DFT results

| Compound | Space group | Theory | Remark | Result |
|---|---|---|---|---|
| B1 MgO | - | GLLB-SC | - | hole conductivity effective mass (directional harmonic mean) 0.789 m_0 |
| AuCuSn8 | C222 | PBE | doubtful: it includes the strain energy of another functional's geometry | E_f -0.01 eV/atom |